Calculated properties

compound  case  functional  distance from the Ce atom to its nearest neighbour, P (charge 0) [Å]  displacement of the Ce atom from the lattice site (charge 0) [Å]
c-boron phosphide  Ce incorporated on the B sublattice  DD-RSH-CAM  2.51  0.85